## aqueous oxidation of the Si-Si bond of SiF3-SiH2PH2 (a cluster model of phosphorus-doped silicon) by HO2⁻, reactants plus 3 explicit H2O, etchant conc. 1 M, multistep oxidative route
ωB97M-V/C-PCM//B3LYP-D4 results
remark: this method missed its lab check
Gibbs energy of the reactant complex relative to the separated reactants (25 °C): 18.2 kJ/mol
Gibbs energy of the intermediate relative to the separated reactants (adduct, 25 °C): -65.2 kJ/mol
Gibbs energy of the second transition state relative to the separated reactants (2 Si-O bonds form, Si-Si breaks, O-O breaks and H transfer, 25 °C): -26.0 kJ/mol
Gibbs energy of the product complex relative to the separated reactants (25 °C): -613.5 kJ/mol

## the aqueous cleavage of the Ge-Si bond of GeH2(OH)-SiH3 (a cluster model of SiGe) by NH2O⁻, 3 further explicit waters, etchant at 1 mol/L, associative path
ωB97M-V/C-PCM//B3LYP-D4 results
remark: this method missed its lab check
Gibbs energy of the reactant complex relative to the separated reactants (25 °C): -2.0 kJ/mol
Gibbs energy of the first transition state relative to the separated reactants (Ge-O forms and H transfer, 25 °C): 18.3 kJ/mol
Gibbs energy of the first intermediate relative to the separated reactants (adduct, 25 °C): 3.7 kJ/mol
Gibbs energy of the second transition state relative to the separated reactants (Ge-Si breaks, 25 °C): 69.5 kJ/mol
Gibbs energy of the second intermediate relative to the separated reactants (with the bond broken and a new group on the center, 25 °C): 61.9 kJ/mol
Gibbs energy of the third transition state relative to the separated reactants (H transfer, 25 °C): 72.0 kJ/mol

## GeH<sub>2</sub>(OH)-GeH<sub>3</sub>/H2O etch reaction (germanium cluster model, Ge-Ge bond breaking, H<sub>3</sub>PO<sub>4</sub>-assisted, aqueous), direct mechanism with no adduct intermediate, 3 additional explicit waters, etchant concentration 1 mol/L
LC-ωPBE-D3(BJ)/SMD//B3LYP-D4 results
remark: this method missed its lab check
Gibbs energy of the reactant complex relative to the separated reactants (25 °C): 12.8 kJ/mol
Gibbs energy of the first transition state relative to the separated reactants (Ge-O forms, Ge-Ge breaks and H transfer, 25 °C): 166.9 kJ/mol
Gibbs energy of the intermediate relative to the separated reactants (with the bond broken and a new group on the center, 25 °C): 146.1 kJ/mol
Gibbs energy of the second transition state relative to the separated reactants (H transfer, 25 °C): 147.1 kJ/mol
Gibbs energy of the product complex relative to the separated reactants (25 °C): 11.6 kJ/mol

## the aqueous oxidation of the Si-Ge bond of SiH2(GeH3)-GeH3 (a cluster model of SiGe) by HO2⁻, 2 further explicit waters, etchant at 1 mol/L, multistep oxidation
LC-ωPBE-D3(BJ)/SMD//B3LYP-D4 results
remark: this method missed its lab check
Gibbs energy of the reactant complex relative to the separated reactants (25 °C): 31.7 kJ/mol
Gibbs energy of the first transition state relative to the separated reactants (Si-O forms, 25 °C): 39.0 kJ/mol
Gibbs energy of the intermediate relative to the separated reactants (adduct, 25 °C): 35.1 kJ/mol
Gibbs energy of the second transition state relative to the separated reactants (Ge-O forms, Si-Ge breaks, O-O breaks and H transfer, 25 °C): 79.0 kJ/mol
Gibbs energy of the product complex relative to the separated reactants (25 °C): -395.9 kJ/mol

## Si nitride Si-N bond cleavage by OH⁻ (SiF<sub>3</sub>-NHSiH<sub>3</sub> cluster, aqueous phase), 4 additional explicit H₂O, etchant at 1 mol L⁻¹, associative reaction path
LC-ωPBE-D3(BJ)/SMD//B3LYP-D4 results
remark: this method missed its lab check
Gibbs energy of the reactant complex relative to the separated reactants (25 °C): 12.8 kJ/mol
Gibbs energy of the first intermediate relative to the separated reactants (adduct, 25 °C): -72.3 kJ/mol
Gibbs energy of the second transition state relative to the separated reactants (H transfer, 25 °C): -17.8 kJ/mol
Gibbs energy of the second intermediate relative to the separated reactants (adduct, 25 °C): -23.9 kJ/mol
Gibbs energy of the third intermediate relative to the separated reactants (adduct, 25 °C): -36.5 kJ/mol
Gibbs energy of the product complex relative to the separated reactants (25 °C): -94.3 kJ/mol